Calculated properties

According to r²SCAN, tetragonal LaYGeMoO8 in I-4, tetragonal has a mean atomic volume of 12.8 A^3/atom.